DFT results

Calculations on BaNpO$_{3}$ (space group No. 62) with GGA-PBE yield a formation energy per atom of -2.97 eV/atom.

With r²SCAN, we obtain for MnNi$_{2}$GaH (space group No. 123) a formation energy per atom of -0.24 eV/atom.

Calculations on TaMoBe$_{4}$ (space group No. 164) with r²SCAN yield a formation energy per atom of -0.28 eV/atom.

Calculations on Co$_{4}$NiPt (space group No. 11) with r²SCAN yield a formation energy per atom of -0.07 eV/atom.

Calculations on Cs$_{2}$CuH$_{3}$ (space group No. 194) with HSEsol yield a formation energy per atom of -0.16 eV/atom.

Calculations on Cs$_{2}$Mn$_{3}$F$_{12}$ (space group No. 8) with r2SCAN+U yield a formation energy per atom of -2.84 eV/atom.

Calculations on BaAgF$_{6}$ (space group No. 2) with r2SCAN+rVV10 yield a formation energy per atom of -2.30 eV/atom.

Calculations on SF2 (space group P21) with r2SCAN+D4 yield a formation energy per atom of -1.17 eV/atom.

Calculations on Li$_{4}$Ti$_{3}$O$_{8}$ (space group No. 12) with r2SCANh yield a formation energy per atom of -2.92 eV/atom.

With r²SCAN, we obtain for ordered Cs$_{0.5}$Rb$_{0.5}$NbO$_{3}$ (space group No. 2) a formation energy per atom of -2.71 eV/atom.

Calculations on γ-Na$_{2}$Ti$_{3}$Cl$_{8}$ with r²SCAN yield a formation energy per atom of -1.86 eV/atom.

With r²SCAN, we obtain for TiTaMoB$_{7}$ (space group No. 166) a formation energy per atom of -0.67 eV/atom.

With r²SCAN, we obtain for CsAl$_{2}$F$_{7}$ (space group No. 123) a formation energy per atom of -3.68 eV/atom.

Calculations on Be3Sb2 (space group P42/nmc) with r2SCAN+rVV10 yield a formation energy per atom of 0.24 eV/atom.

Calculations on Mo3SeBr7 (space group P3m1) with r2SCAN+U+rVV10 yield a formation energy per atom of -0.83 eV/atom.

Calculations on CaMgPb (space group No. 62) with GGA-PBE yield a formation energy per atom of -0.45 eV/atom.